Computed values

PBE run on L12 ScGa3 in Pm-3m finished: elastic constant C44 = 34.67 GPa, Poisson's ratio (Hill average) = 0.287, longitudinal speed of sound in a polycrystal = 4.518 km/s, transverse speed of sound in a polycrystal = 2.468 km/s, elastic Debye temperature = 315.6 K
MACE-MPA-0 (machine-learned potential) run on ScAl3O6 in R3 finished: elastic constant C44 = 77.98 GPa, Poisson's ratio (Hill average) = 0.239, longitudinal speed of sound in a polycrystal = 8.737 km/s, transverse speed of sound in a polycrystal = 5.116 km/s, elastic Debye temperature = 795.2 K